Calculated properties

third transition state in the aqueous cleavage of the Si-Ge bond of Si(OSiH3)(GeH3)2-GeH3 (a cluster model of SiGe under its native oxide) by F⁻, 3 further explicit waters, etchant at 1 mol/L, associative path; at this point: Si-O forms and H transfer; B3LYP-D4/C-PCM; Si-Ge bond distance (bond to the leaving group): 4.208 Å; magnitude of the imaginary wavenumber: 1112 cm-1; forming Si–O bond distance: 1.902 Å; bond angle between the attacking and departing groups: 43 °